DFT results

We ran SevenNet-0 (machine-learned potential) on Ga5PAs3Sb in Imm2 (remark: without LO-TO splitting) and found that its highest optical phonon frequency at Γ is 310 cm-1.

We ran DFT (PBEsol) on GaSnBi in I4mm (remark: without LO-TO splitting) and found that its highest optical phonon frequency at Γ is 119 cm-1.

When the Ba-Au-Sn compound BaAuSn in #44 is calculated with DFT (PBEsol) (remark: without LO-TO splitting), the highest optical phonon frequency at Γ is 139 cm-1.

We ran SevenNet-0 (machine-learned potential) on the Hf-Mn-Fe compound Hf₅Mn₄Fe in #123 (remark: without LO-TO splitting) and found that its highest optical phonon frequency at Γ is 201 cm-1.

When the Cu-Zn-Al compound Cu₆Zn₅Al in #65 is calculated with PET-MAD-S 1.6 (machine-learned potential) (remark: without LO-TO splitting), the highest optical phonon frequency at Γ is 296 cm-1.

We ran DFT (PBEsol) on the Hf-Au-Zn compound HfAu₅Zn₄ in #123 (remark: without LO-TO splitting) and found that its highest optical phonon frequency at Γ is 162 cm-1.

When the Fe-Co compound FeCo₈ in #139 is calculated with MEAM (force field) (remark: without LO-TO splitting), the highest optical phonon frequency at Γ is 273 cm-1.

When the Ag-Cu-Al compound Ag₂CuAl₄ in #44 is calculated with EAM (force field) (remark: without LO-TO splitting), the highest optical phonon frequency at Γ is 281 cm-1.

We ran MACE-MPA-0 (machine-learned potential) on BaNi₂Ge (barium nickel germanide) in #166 (remark: without LO-TO splitting) and found that its highest optical phonon frequency at Γ is 216 cm-1.

We ran MACE-MPA-0 (machine-learned potential) on the Sr-Pt-Zn compound SrPtZn in #187 (remark: without LO-TO splitting) and found that its highest optical phonon frequency at Γ is 177 cm-1.

When TiCo₂NiSi₂ (titanium cobalt nickel silicide) in #31 is calculated with MACE-MPA-0 (machine-learned potential) (remark: without LO-TO splitting), the highest optical phonon frequency at Γ is 405 cm-1.

When the Zr-Ti-Fe compound ZrTi₄Fe₅ in #123 is calculated with MACE-MPA-0 (machine-learned potential) (remark: without LO-TO splitting), the highest optical phonon frequency at Γ is 339 cm-1.

When MnFe2PdNi2 in P4mm is calculated with MACE-MPA-0 (machine-learned potential) (remark: without LO-TO splitting), the highest optical phonon frequency at Γ is 234 cm-1.

We ran DFT (PBEsol) on Nb4InB2P in P-6m2 (remark: without LO-TO splitting) and found that its highest optical phonon frequency at Γ is 640 cm-1.

We ran DFT-LDA on Co₂GaGe₂ (cobalt gallium germanide) in #164 (remark: without LO-TO splitting) and found that its highest optical phonon frequency at Γ is 309 cm-1.

We ran DFT (PBEsol) on RbK₅P₂ (rubidium potassium phosphide) in #156 (remark: without LO-TO splitting) and found that its highest optical phonon frequency at Γ is 168 cm-1.

We ran DFT (PBEsol) on the In-Ga-Al compound InGa₄Al in #12 (remark: without LO-TO splitting) and found that its highest optical phonon frequency at Γ is 237 cm-1.

We ran DFT-LDA on SrZn₂F₆ (strontium zinc fluoride) in #12 (remark: without LO-TO splitting) and found that its highest optical phonon frequency at Γ is 496 cm-1.

When ZnTiO3 in Cmc21 is calculated with MACE-MPA-0 (machine-learned potential) (remark: without LO-TO splitting), the highest optical phonon frequency at Γ is 743 cm-1.

When TiNi₂Si₃ (titanium nickel silicide) in #139 is calculated with DFT (PBEsol) (remark: without LO-TO splitting), the highest optical phonon frequency at Γ is 488 cm-1.

When Cu4ZnAl in C2/m is calculated with MACE-MPA-0 (machine-learned potential) (remark: without LO-TO splitting), the highest optical phonon frequency at Γ is 289 cm-1.

We ran SevenNet-l3i5 (machine-learned potential) on LaNi₃Si₂ (lanthanum nickel silicide) in #194 (remark: without LO-TO splitting) and found that its highest optical phonon frequency at Γ is 347 cm-1.

We ran PET-OMat-S (machine-learned potential) on InGa3P3Sb in P3m1 (remark: without LO-TO splitting) and found that its highest optical phonon frequency at Γ is 349 cm-1.

When ZrTaCSn in #164 is calculated with DFT (PBEsol) (remark: without LO-TO splitting), the highest optical phonon frequency at Γ is 649 cm-1.